{"compound": "unsupported (001) nanosheet comprising 6 cationic layers of orthorhombic Pca21-HfO₂", "system": "c as polar axis, both surfaces F-substituted, each with 1 × (2 F for one O) per 26 Å², P+ and P− faces as cut", "method": "r2SCAN+rVV10", "remark": "not checked against measurements; the film left that phase as it relaxed, and what it became depends on the search", "excess stress per face along the cell's 5.01 Å edge (positive if tensile) [N/m]": -3.37, "excess stress per face perpendicular to the cell's 5.01 Å edge (positive if tensile) [N/m]": 2.47, "magnitude of the shear excess stress per face along the cell's 5.01 Å edge [N/m]": 0.37}